Computed values

At the r²SCAN level, CdI2-type PdTe2 (remark: doubtful: it includes the strain energy of another functional's geometry) shows a formation energy from the elements of -0.3 eV/atom. When it is measured, the formation enthalpy is -75.75 kJ/mol (298.15 K, solution calorimetry).
According to vdW-DF-C09, NbWSe3Te in Pm has a formation energy from the elements of -0.6 eV/atom.
At the r²SCAN level, wurtzite MgTe (remark: doubtful: it includes the strain energy of another functional's geometry) shows a formation energy from the elements of -1.1 eV/atom. Experiment gives it a formation enthalpy of -1.08 eV/atom (wurtzite (B4), 298 K).
At the PET-MAD-S 1.6 (machine-learned potential) level, BaZnF4 in Cmc21 shows a formation energy from the elements of -3.4 eV/atom.
At the GGA-PBEsol level, PtNiGeSi in P21/m shows a formation energy from the elements of -0.6 eV/atom.
At the PET-MAD-S 1.6 (machine-learned potential) level, Ag2SbPS6 in Cm shows a formation energy from the elements of -0.2 eV/atom.
At the GGA-PBEsol level, CaMg2Bi2 in P-3m1 shows a formation energy from the elements of -0.6 eV/atom.
According to GGA-PBE, PtSeTe in P-3m1 has a formation energy from the elements of -0.3 eV/atom.
At the PBE+D3(BJ) level, NbW2S3Se3 in Cm shows a formation energy from the elements of -0.8 eV/atom.
At the GGA-PBE level, wurtzite InAs shows a formation energy from the elements of -0.2 eV/atom. Experiment gives InAs (F-43m) a formation enthalpy of -58.6 kJ/mol (298 K).
According to optB86b-vdW, SnGe2N4 in Pm (remark: doubtful: it includes the strain energy of another functional's geometry) has a formation energy from the elements of 0.1 eV/atom.
At the GGA-PBE level, PrAlO3 in R-3c shows a formation energy from the elements of -3.3 eV/atom.
At the r²SCAN level, Sr3CdFe2O6 in C2/m (remark: doubtful: it includes the strain energy of another functional's geometry) shows a formation energy from the elements of -2.2 eV/atom.
At the MACE-MPA-0 (machine-learned potential) level, ReTe2 in Pa-3 shows a formation energy from the elements of 0.2 eV/atom.
At the SevenNet-l3i5 (machine-learned potential) level, B4 MgO shows a formation energy from the elements of -2.6 eV/atom. Measurements on MgO (fcc, Fm-3m) find a formation enthalpy of -143.84 kcal/mol (298 K).
According to GGA-PBE, Tl2TiF6 in P-3m1 has a formation energy from the elements of -2.7 eV/atom.
At the LDA level, B2 CoFe in Pm-3m (remark: doubtful: it includes the strain energy of another functional's geometry) shows a formation energy from the elements of 0.0 eV/atom.
At the LDA level, ScAu3 in P63/mmc (remark: doubtful: it includes the strain energy of another functional's geometry) shows a formation energy from the elements of -0.6 eV/atom.
At the PBE+D4 level, an atomically thin sheet of Sb2SeTe2 in R3m (1 layer) (remark: doubtful: it includes the strain energy of another functional's geometry) shows a formation energy from the elements of -0.1 eV/atom.
At the GGA-PBEsol level, Mg2ZnSi2 in P2/c shows a formation energy from the elements of 0.1 eV/atom.
According to PBE+D3, AlCl3 in C2/m (remark: doubtful: it includes the strain energy of another functional's geometry) has a formation energy from the elements of -1.6 eV/atom. In experiments on it, the formation enthalpy is -705.5 kJ/mol (monoclinic, D0_15 type, 298 K).
According to GGA-PBE, Ge6S3Se2Te in P3m1 (remark: doubtful: it includes the strain energy of another functional's geometry) has a formation energy from the elements of -0.2 eV/atom.
At the r²SCAN level, Cd6Zn3HgSe2Te8 in C2 shows a formation energy from the elements of -0.6 eV/atom.
At the LDA level, NaLiTa2O6 in R3 (remark: doubtful: it includes the strain energy of another functional's geometry) shows a formation energy from the elements of -2.9 eV/atom.